tetragonal Li₂BaAsP [I4mm]; hybrid DFT (HSE06); theoretical band gap E_g 0.85 eV
In2GaN3 [P-3m1], at 20 GPa; DD-r2SCANH; theoretical band gap E_g 2.31 eV
LiLuS2 [I41/amd]; DFT (r2SCAN); static dielectric constant κ 20.3
Ag2SiTe3 [Imm2]; DFT (PBEsol); Hill-averaged shear modulus G_H 15.07 GPa; Young's modulus (Voigt–Reuss–Hill average) 41.09 GPa; Voigt-Reuss-Hill Poisson ratio ν_VRH 0.363; polycrystalline longitudinal sound velocity 3.455 km s⁻¹; transverse sound velocity v_t of the polycrystalline aggregate 1.600 km s⁻¹; θ_D from elastic constants 173.7 K
trigonal CaNi₂PdZn₂ [P-3m1]; HSE03; lowest zone-center optical phonon frequency (negative if imaginary) 94.85 1/cm
orthorhombic LaHfGa₂ [Cmmm]; HISS; electronic DOS in a window of about ±0.4 eV centered on the Fermi energy 0.643 states/eV per atom
trigonal SnGeHfO₆ [P312]; revPBE0; theoretical band gap E_g 4.26 eV
triclinic WMo₂ [P-1], -3% biaxial strain in the (010) plane; MVS; electronic DOS in a window of about ±0.2 eV centered on the Fermi energy 0.521 states/eV per atom